Relaxed structures from a DFT study of the aqueous equilibrium [Co(C2H8N2)2(H2O)2]²⁺ + C2H8N2 ⇌ [Co(C2H8N2)3]²⁺ + 2 H2O; ligand, in any protonation state: ethylenediamine

They can include metastable forms and fragments. Learned potentials proposed many of the starting structures.

A dissolved species (6 C, 1 Co, 24 H and 6 N atoms, charge +2, quartet), relaxed in B3LYP-D4 in a continuum of water:
37
pbc="F F F"
Co 0 0 0.001
N 0.488 2.028 -0.675
C 1.046 2.766 0.474
C 0.246 2.439 1.728
N 0.244 0.98 1.949
H -0.365 2.488 -1.004
H 1.14 2.045 -1.462
H 1.053 3.856 0.309
H 2.091 2.445 0.608
H 0.657 2.991 2.59
H -0.799 2.762 1.595
H -0.481 0.721 2.621
H 1.133 0.688 2.364
N 2.1 -0.589 -0.205
C 2.206 -1.489 -1.37
C 1.334 -0.961 -2.502
N -0.058 -0.824 -2.029
H 2.461 -1.049 0.634
H 2.684 0.239 -0.344
H 1.851 -2.485 -1.064
H 3.247 -1.6 -1.718
H 1.413 -1.625 -3.378
H 1.688 0.036 -2.807
H -0.597 -0.241 -2.672
H -0.519 -1.737 -2.023
N -0.62 -1.936 0.823
C -2.083 -2.049 0.662
C -2.738 -0.714 0.994
N -2.162 0.346 0.146
H -0.375 -1.974 1.815
H -0.15 -2.73 0.384
H -2.289 -2.31 -0.388
H -2.513 -2.844 1.293
H -3.831 -0.795 0.878
H -2.534 -0.455 2.045
H -2.573 0.306 -0.79
H -2.396 1.268 0.518

A dissolved species (6 C, 1 Co, 26 H, 6 N and 1 O atoms, charge +2, quartet), relaxed in B3LYP-D4 in a continuum of water:
40
pbc="F F F"
Co -0.306 -0.006 -0.318
N -1.743 1.405 -1.146
C -2.47 0.738 -2.244
C -2.795 -0.694 -1.842
N -1.55 -1.398 -1.477
H -2.396 1.677 -0.407
H -1.314 2.271 -1.478
H -3.395 1.272 -2.515
H -1.816 0.735 -3.13
H -3.336 -1.2 -2.659
H -3.454 -0.69 -0.96
H -1.052 -1.692 -2.32
H -1.763 -2.256 -0.964
N 1.069 0.144 -2.022
C 1.949 -1.041 -2.005
C 2.364 -1.344 -0.572
N 1.161 -1.518 0.265
H 1.632 0.995 -1.944
H 0.578 0.213 -2.915
H 1.38 -1.891 -2.413
H 2.843 -0.905 -2.635
H 3.019 -2.231 -0.551
H 2.938 -0.496 -0.165
H 0.75 -2.439 0.091
H 1.415 -1.509 1.253
N 0.118 -0.079 3.406
C 0.824 1.21 3.323
C 1.572 1.417 2.012
N 0.684 1.591 0.84
H -0.972 -0.29 2.216
H -0.373 -0.144 4.3
H 0.08 2.015 3.448
H 1.556 1.322 4.143
H 2.207 2.31 2.14
H 2.249 0.57 1.822
H 1.224 2.057 0.107
H -0.047 2.266 1.085
O -1.596 -0.334 1.4
H 0.794 -0.848 3.404
H -2.026 -1.201 1.43

A dissolved species (6 C, 1 Co, 24 H and 6 N atoms, charge +2, quartet), relaxed in B3LYP-D4 in a continuum of water:
37
pbc="F F F"
Co -0.004 0.002 -0.002
N 0.415 1.78 -1.21
C -0.756 2.025 -2.074
C -1.267 0.7 -2.625
N -1.582 -0.211 -1.507
H 1.248 1.626 -1.783
H 0.615 2.603 -0.639
H -1.539 2.496 -1.459
H -0.526 2.713 -2.904
H -0.482 0.228 -3.237
H -2.137 0.875 -3.279
H -1.669 -1.172 -1.843
H -2.491 0.029 -1.104
N 1.459 -1.149 -1.163
C 2.802 -0.84 -0.636
C 2.751 -0.776 0.885
N 1.746 0.219 1.305
H 1.263 -2.147 -1.054
H 1.417 -0.96 -2.166
H 3.557 -1.579 -0.954
H 3.107 0.139 -1.037
H 2.447 -1.755 1.286
H 3.754 -0.551 1.284
H 2.126 1.164 1.203
H 1.525 0.108 2.296
N -0.698 -1.697 1.197
C -1.884 -1.257 1.959
C -1.65 0.149 2.495
N -1.342 1.059 1.374
H -0.926 -2.512 0.624
H 0.039 -2.001 1.837
H -2.122 -1.941 2.79
H -2.746 -1.253 1.274
H -0.785 0.146 3.177
H -2.528 0.482 3.074
H -2.204 1.33 0.895
H -0.93 1.927 1.722

A dissolved species (6 C, 1 Co, 24 H and 6 N atoms, charge +2, quartet), relaxed in B3LYP-D4 in a continuum of water:
37
pbc="F F F"
Co -0.002 0.001 0
N -1.042 0.282 -1.909
C -0.216 -0.33 -2.968
C 0.351 -1.653 -2.47
N 1.12 -1.424 -1.231
H -1.963 -0.163 -1.881
H -1.213 1.268 -2.114
H 0.609 0.362 -3.198
H -0.784 -0.491 -3.899
H 0.962 -2.121 -3.26
H -0.474 -2.344 -2.235
H 1.287 -2.307 -0.745
H 2.045 -1.049 -1.456
N 1.454 1.593 -0.388
C 2.22 1.819 0.853
C 2.543 0.479 1.502
N 1.291 -0.262 1.751
H 1.006 2.46 -0.693
H 2.084 1.322 -1.146
H 3.15 2.383 0.672
H 1.596 2.418 1.535
H 3.124 0.639 2.426
H 3.164 -0.122 0.819
H 1.49 -1.246 1.939
H 0.831 0.098 2.59
N -1.463 -1.491 0.665
C -2.28 -0.879 1.731
C -2.614 0.558 1.353
N -1.365 1.307 1.113
H -1.016 -2.346 1.004
H -2.059 -1.777 -0.115
H -1.689 -0.889 2.66
H -3.208 -1.443 1.922
H -3.201 0.567 0.421
H -3.233 1.02 2.14
H -0.945 1.584 2.003
H -1.561 2.177 0.612

A dissolved species (6 C, 1 Co, 24 H and 6 N atoms, charge +2, doublet), relaxed in B3LYP-D4 in a continuum of water:
37
pbc="F F F"
Co -0.026 0.018 0.029
N 1.239 -1.169 1.55
C 2.619 -0.771 1.236
C 2.788 -0.664 -0.273
N 1.789 0.279 -0.827
H 1.027 -0.998 2.533
H 1.116 -2.172 1.397
H 2.807 0.211 1.699
H 3.373 -1.47 1.639
H 3.815 -0.352 -0.523
H 2.619 -1.649 -0.736
H 2.105 1.239 -0.664
H 1.747 0.179 -1.844
N -1.757 -0.216 1.041
C -2.092 1.058 1.718
C -0.801 1.65 2.254
N 0.171 1.695 1.138
H -2.544 -0.523 0.466
H -1.62 -0.95 1.741
H -2.533 1.733 0.969
H -2.829 0.916 2.524
H -0.386 1 3.038
H -0.973 2.646 2.693
H -0.031 2.501 0.54
H 1.114 1.847 1.502
N -0.395 -1.612 -1.112
C -1.395 -1.318 -2.165
C -1.113 0.047 -2.779
N -1.099 1.068 -1.72
H 0.466 -1.945 -1.552
H -0.721 -2.392 -0.536
H -2.392 -1.318 -1.7
H -1.393 -2.096 -2.946
H -1.856 0.253 -3.569
H -0.121 0.036 -3.259
H -2.053 1.313 -1.449
H -0.664 1.929 -2.055

A dissolved species (6 C, 1 Co, 26 H, 6 N and 1 O atoms, charge +2, doublet), relaxed in B3LYP-D4 in a continuum of water:
40
pbc="F F F"
Co 0.351 0.227 -0.091
N 1.403 1.332 1.23
C 2.438 0.513 1.907
C 3.115 -0.401 0.894
N 2.1 -1.22 0.211
H 1.858 2.107 0.74
H 0.803 1.776 1.931
H 3.184 1.15 2.408
H 1.942 -0.089 2.684
H 3.632 0.21 0.137
H 3.884 -1.006 1.404
H 1.837 -2.017 0.795
H 2.476 -1.614 -0.652
N -3.371 0.327 0.134
C -3.204 -0.443 1.375
C -1.968 -1.332 1.387
N -0.682 -0.591 1.471
H -4.206 0.912 0.205
H -3.546 -0.307 -0.65
H -3.143 0.269 2.215
H -4.075 -1.094 1.57
H -2.053 -1.992 2.265
H -1.952 -1.985 0.501
H -0.8 0.144 2.175
H -0.002 -1.229 1.89
N 1.293 1.091 -1.655
C 0.606 0.706 -2.91
C 0.184 -0.744 -2.772
N -0.564 -0.867 -1.499
H 1.319 2.11 -1.57
H 2.27 0.79 -1.694
H -0.281 1.347 -3.023
H 1.248 0.854 -3.793
H 1.07 -1.393 -2.709
H -0.419 -1.07 -3.634
H -1.52 -0.529 -1.635
H -0.651 -1.852 -1.239
O -1.269 1.963 -0.312
H -2.089 1.39 -0.148
H -1.218 2.553 0.454

A dissolved species (6 C, 1 Co, 24 H and 6 N atoms, charge +2, doublet), relaxed in B3LYP-D4 in a continuum of water:
37
pbc="F F F"
Co -0.04 -0.034 -0.025
N 0.074 1.442 -1.791
C 1.465 1.917 -1.744
C 2.389 0.75 -1.423
N 1.974 0.113 -0.152
H -0.107 0.958 -2.672
H -0.577 2.227 -1.754
H 1.543 2.677 -0.951
H 1.792 2.392 -2.686
H 3.436 1.09 -1.377
H 2.321 -0.007 -2.22
H 2.345 0.653 0.634
H 2.407 -0.81 -0.07
N -0.056 -1.632 -1.258
C -1.429 -1.819 -1.778
C -2.396 -1.536 -0.643
N -2.049 -0.214 -0.075
H 0.222 -2.456 -0.718
H 0.607 -1.571 -2.034
H -1.582 -2.83 -2.188
H -1.584 -1.095 -2.593
H -3.44 -1.575 -0.991
H -2.273 -2.288 0.152
H -2.423 0.526 -0.674
H -2.502 -0.093 0.834
N 0.115 -1.276 1.909
C 0.42 -0.266 2.934
C -0.411 0.984 2.676
N -0.156 1.486 1.306
H -0.776 -1.733 2.114
H 0.822 -2.013 1.906
H 0.234 -0.622 3.962
H 1.491 -0.018 2.863
H -0.19 1.754 3.432
H -1.482 0.74 2.755
H -0.892 2.144 1.037
H 0.707 2.035 1.302

A dissolved species (6 C, 1 Co, 24 H and 6 N atoms, charge +2, doublet), relaxed in B3LYP-D4 in a continuum of water:
37
pbc="F F F"
Co 0.002 0.038 -0.02
N -0.392 -0.489 1.894
C -1.766 -1.023 2.033
C -2.735 -0.182 1.213
N -2.289 -0.145 -0.188
H -0.285 0.328 2.501
H 0.281 -1.175 2.244
H -2.081 -1.05 3.089
H -1.767 -2.06 1.661
H -3.757 -0.581 1.332
H -2.742 0.85 1.598
H -2.762 0.602 -0.699
H -2.532 -1.017 -0.661
N 0.246 0.662 -1.923
C -0.151 2.087 -2.009
C 0.352 2.781 -0.756
N -0.133 2.008 0.411
H 1.225 0.562 -2.206
H -0.294 0.106 -2.59
H -1.25 2.132 -2.049
H 0.243 2.57 -2.917
H 1.452 2.771 -0.737
H 0.019 3.83 -0.722
H -1.104 2.261 0.61
H 0.398 2.265 1.246
N 0.295 -1.888 -0.558
C 1.732 -2.153 -0.805
C 2.568 -1.507 0.292
N 2.275 -0.067 0.352
H -0.043 -2.527 0.167
H -0.247 -2.121 -1.394
H 1.995 -1.718 -1.781
H 1.936 -3.234 -0.856
H 3.636 -1.724 0.113
H 2.304 -1.953 1.264
H 2.592 0.33 1.237
H 2.78 0.43 -0.384

A dissolved species with 12 outer waters (6 C, 1 Co, 48 H, 6 N and 12 O atoms, charge +2, quartet), relaxed in B3LYP-D4 in a continuum of water:
73
pbc="F F F"
Co 0.471 -0.174 0.317
N 0.488 1.797 -0.646
C -0.761 1.922 -1.416
C -1.035 0.617 -2.153
N -1.086 -0.497 -1.19
H 1.295 1.886 -1.267
H 0.567 2.56 0.027
H -1.579 2.125 -0.707
H -0.729 2.76 -2.132
H -0.22 0.421 -2.865
H -1.968 0.705 -2.737
H -0.999 -1.39 -1.676
H -1.994 -0.504 -0.721
N 2.084 -0.874 -0.996
C 3.35 -0.327 -0.476
C 3.368 -0.438 1.044
N 2.195 0.252 1.608
H 2.106 -1.896 -0.959
H 1.958 -0.637 -1.981
H 4.232 -0.837 -0.898
H 3.408 0.733 -0.77
H 3.317 -1.499 1.334
H 4.319 -0.035 1.434
H 2.358 1.264 1.619
H 2.048 -0.029 2.579
N 0.191 -2.098 1.322
C -1.026 -2 2.148
C -1.083 -0.632 2.821
N -1.013 0.424 1.798
H 0.11 -2.875 0.657
H 1.001 -2.302 1.911
H -1.081 -2.797 2.909
H -1.896 -2.119 1.484
H -0.22 -0.519 3.496
H -1.995 -0.559 3.438
H -1.927 0.538 1.352
H -0.756 1.325 2.214
O 1.66 5.013 -0.304
H 0.716 4.944 -0.013
H 1.678 4.62 -1.19
O 0.124 3.095 2.712
H 0.085 3.476 3.617
H 1.067 3.142 2.435
O 2.665 3.291 1.586
H 2.401 3.928 0.876
H 3.357 3.74 2.094
O -0.848 4.761 0.788
H -0.582 4.137 1.513
H -1.481 4.265 0.248
O 1.81 -3.99 -2.59
H 2.675 -3.82 -2.186
H 1.603 -3.176 -3.118
O -1.627 -2.062 -4.254
H -1.966 -2.565 -3.473
H -2.071 -1.202 -4.21
O -4.188 -2.496 -0.156
H -3.592 -2.858 -0.857
H -5.083 -2.743 -0.434
O -0.131 4.159 5.27
H 0.268 3.611 5.965
H 0.293 5.026 5.374
O -3.8 0.161 0.406
H -3.994 -0.778 0.167
H -4.233 0.689 -0.281
O -2.488 -3.526 -2.081
H -1.66 -3.825 -1.615
H -2.892 -4.336 -2.428
O 1.085 -1.782 -4.007
H 1.436 -1.788 -4.91
H 0.102 -1.856 -4.113
O -0.216 -4.23 -0.809
H 0.552 -4.169 -1.436
H -0.226 -5.149 -0.503

A dissolved species with 12 outer waters (6 C, 1 Co, 48 H, 6 N and 12 O atoms, charge +2, doublet), relaxed in B3LYP-D4 in a continuum of water:
73
pbc="F F F"
Co -0.022 1.044 0.361
N -0.067 0.104 2.144
C -1.432 -0.356 2.477
C -2.442 0.731 2.132
N -2.307 1.088 0.713
H 0.263 0.738 2.874
H 0.574 -0.691 2.168
H -1.513 -0.633 3.541
H -1.641 -1.257 1.883
H -3.456 0.382 2.396
H -2.239 1.627 2.74
H -2.76 1.981 0.522
H -2.772 0.393 0.124
N -0.124 2.058 -1.372
C -0.456 3.466 -1.07
C 0.362 3.879 0.142
N 0.139 2.879 1.212
H 0.774 2.019 -1.861
H -0.811 1.639 -2.012
H -1.53 3.523 -0.839
H -0.257 4.132 -1.925
H 1.433 3.866 -0.114
H 0.106 4.899 0.47
H -0.716 3.108 1.724
H 0.896 2.924 1.897
N -0.018 -0.714 -0.625
C 1.291 -0.929 -1.277
C 2.408 -0.622 -0.289
N 2.268 0.756 0.202
H -0.192 -1.505 0.005
H -0.76 -0.744 -1.324
H 1.363 -0.26 -2.148
H 1.385 -1.961 -1.649
H 3.386 -0.815 -0.764
H 2.325 -1.303 0.572
H 2.773 0.886 1.078
H 2.666 1.418 -0.466
O -3.5 -0.962 -1.255
H -4.408 -1.061 -1.576
H -3.006 -0.498 -1.982
O -0.442 -1.678 -4.165
H -0.482 -2.469 -3.566
H 0.483 -1.39 -4.133
O -1.986 0.33 -3.094
H -2.503 0.753 -3.816
H -1.435 -0.368 -3.529
O -0.643 -3.878 -2.567
H 0.175 -4.087 -2.069
H -1.317 -3.714 -1.862
O 3.542 3.592 1.945
H 2.911 4.29 1.706
H 3.766 3.173 1.1
O -2.401 -3.378 -0.494
H -2.762 -2.486 -0.712
H -1.691 -3.239 0.168
O 2.599 1.805 3.833
H 2.882 2.444 3.137
H 1.701 2.074 4.077
O -3.498 1.535 -5.104
H -2.954 2.003 -5.757
H -4.098 2.214 -4.757
O 3.19 -0.833 3.347
H 3.622 -0.864 2.48
H 2.936 0.115 3.474
O 1.202 -2.72 3.433
H 1.903 -2.021 3.423
H 0.557 -2.421 4.091
O -0.069 -3.285 1.036
H 0.59 -3.722 0.457
H 0.395 -3.069 1.877
O 1.591 -4.484 -0.901
H 1.824 -5.42 -0.801
H 2.431 -4.033 -1.084
